## orthorhombic MnSiO<sub>4</sub> [Cmmm, no. 65], +1% (001) biaxial strain
DFT-PBE results
lattice constant a: 6.225 Å
lattice constant b: 6.247 Å
lattice constant c: 2.741 Å
density: 4.582 g/cm³
mean distance to the nearest neighbour: 1.822 Å
shortest distance from Mn to its first shell of neighbours: 1.873 Å

## TiSi3O8 [Cmmm]
DFT-PBEsol results
lattice constant a: 6.026 Å
lattice constant b: 6.121 Å
lattice constant c: 5.519 Å
density: 4.243 g/cm³
mean distance to the nearest neighbour: 1.794 Å
shortest distance from Ti to its first shell of neighbours: 1.908 Å

## trigonal Ga<sub>4</sub>Al<sub>2</sub>PAs<sub>5</sub> [P3m1, no. 156]
DFT-PBEsol results
lattice constant a: 3.970 Å
lattice constant c: 19.64 Å
density: 4.576 g/cm³
mean distance to the nearest neighbour: 2.427 Å

## monoclinic ordered Ge<sub>0.25</sub>Si<sub>0.75</sub>O<sub>2</sub> [C2, no. 5]
DFT-PBEsol results
lattice constant a: 7.115 Å
lattice constant b: 7.110 Å
lattice constant c: 7.011 Å
density: 2.668 g/cm³
mean distance to the nearest neighbour: 1.633 Å
β of the conventional cell: 90.26 °

## trigonal Mg<sub>2</sub>Zn<sub>4</sub>S<sub>3</sub>Te<sub>3</sub> [P3m1, no. 156]
DFT-PBEsol results
lattice constant a: 4.127 Å
lattice constant c: 20.14 Å
density: 4.410 g/cm³
mean distance to the nearest neighbour: 2.424 Å

## hexagonal BeSc<sub>2</sub>P<sub>2</sub>S [P-6m2, no. 187]
DFT-r2SCAN results
lattice constant a: 3.862 Å
lattice constant c: 9.911 Å
density: 2.502 g/cm³
mean distance to the nearest neighbour: 2.310 Å

## hexagonal Ru<sub>5</sub>Rh [P-6m2, no. 187]
DFT-PBEsol results
lattice constant a: 2.693 Å
lattice constant c: 12.77 Å
density: 12.59 g/cm³
mean distance to the nearest neighbour: 2.620 Å

## hexagonal NiSe [P6<sub>3</sub>/mmc, no. 194], pressure: 5 GPa
DFT-r2SCAN results
lattice constant a: 3.613 Å
lattice constant c: 5.182 Å
density: 7.804 g/cm³
mean distance to the nearest neighbour: 2.456 Å
shortest distance from Ni to its first shell of neighbours: 2.456 Å
longest distance from Ni to its first shell of neighbours: 2.591 Å
lab value: NiSe (NiAs type, P63/mmc) at ambient pressure: a = 3.661, c = 5.356 Å (293 K, X-ray powder diffraction); NiSe (hexagonal, P63/mmc) at ambient pressure: density = 7.2 g/cm³ (298 K)